r2SCAN+rVV10 gives 2H-stacked WS$_2$ (P63/mmc) in which niobium substitutes for 2% of the tungsten atoms (impurity density 3.7×10²⁰ cm⁻³) (bulk layered crystal, periodic array of neutral dopants, at the undoped r2SCAN+rVV10 lattice, site symmetry -6m2) (remark: not checked against measurements) a mean nearest-neighbor distance of Nb of 2.449 Å, a displacement of Nb from the lattice site of 0.00 Å and a mean nearest-neighbor distance of the replaced atom in the undoped host of 2.409 Å.
DFT (r2SCAN) gives ZnO (P63mc) at a doping level of 2.6×10²¹ cm⁻³ (6.25% substitution of Zn by Nb) (regular array of uncharged dopant atoms, r2SCAN-optimized cell of the undoped host, site point group 3m) (remark: not checked against measurements) a mean nearest-neighbor distance of Nb of 2.052 Å, a shortest nearest-neighbor distance of Nb of 2.016 Å, a longest nearest-neighbor distance of Nb of 2.159 Å, a displacement of Nb from the lattice site of 0.35 Å, a magnetic moment per dopant of 2.04 μB and a mean nearest-neighbor distance of the replaced atom in the undoped host of 1.973 Å.
DFT (r2SCAN) predicts that β-phase Ga$_2$O$_3$ (C2/m) doped on Ga sites to Nb/(Nb + Ga) = 2.5 at.% (9.5×10²⁰ Nb atoms/cm³) (periodic array of neutral dopants, site beside 6 O, at the undoped r2SCAN lattice, site symmetry m) (remark: not checked against measurements) has a mean nearest-neighbor distance of Nb of 2.070 Å, a shortest nearest-neighbor distance of Nb of 1.979 Å, a longest nearest-neighbor distance of Nb of 2.158 Å, a displacement of Nb from the lattice site of 0.05 Å, a magnetic moment per dopant of 1.23 μB and a mean nearest-neighbor distance of the replaced atom in the undoped host of 1.998 Å.
DFT (r2SCAN) gives the P42/mnm phase of SnO$_2$ containing 1.7×10²¹ niobium atoms per cm³ in place of 6.25% of its tin atoms (periodic array of neutral dopants, at the undoped r2SCAN lattice, site symmetry mmm) (remark: not checked against measurements) a mean nearest-neighbor distance of Nb of 2.037 Å, a shortest nearest-neighbor distance of Nb of 2.020 Å, a longest nearest-neighbor distance of Nb of 2.045 Å, a displacement of Nb from the lattice site of 0.00 Å, a magnetic moment per dopant of 0.77 μB and a mean nearest-neighbor distance of the replaced atom in the undoped host of 2.064 Å.